DFT results

ωB97X-D3(BJ) predicts that an intermediate species in the vapor-phase ligand exchange of MoO2F2 with TiCl4 producing MoO2ClF and TiCl3F (singlet, with both the reactant and the product bonds) has a d(Ti–F) for the bond formed by the reaction of 2.02 Å and a Mayer bond order (MBO) of the Ti–F bond created during the reaction of 0.35.